First-principles data

At the r2SCAN level, an O vacancy with added 2 H near the interface of orthorhombic Hf0.5Zr0.5O2(100) on amorphous SiO2 (0.3 Å into the orthorhombic Hf0.5Zr0.5O2 from interface 1) (remark: one site in one model; the passivant doesn't stay bonded at the defect; the same calculation in HSE06 missed its lab check) shows a defect charge transition energy (+4/+2) above the valence band edge of orthorhombic Hf0.5Zr0.5O2 of 1.98 eV.